Computed values

Formula & Symmetry & System & Method & Result \\
\hline
Y2AlInO6 & Cm & -1% biaxial strain in the (100) plane & HSE06 & longest distance from O to its first shell of neighbours 2.320 Å; strain normal to the (100) plane 0.972 % \\
α-strontium metasilicate & C2/c & +0.8% biaxial strain in the (100) plane & HSE06 & longest distance from O to its first shell of neighbours 1.671 Å; strain normal to the (100) plane -0.605 % \\
HfSnO4 & C2/c & -0.75% biaxial strain in the (100) plane & r²SCAN & longest distance from O to its first shell of neighbours 2.212 Å; strain normal to the (100) plane 0.423 % \\
MoO3-II & P21/m & +4.5% biaxial strain in the (001) plane & r2SCAN+rVV10 & longest distance from O to its first shell of neighbours 2.002 Å; strain normal to the (001) plane -5.566 % \\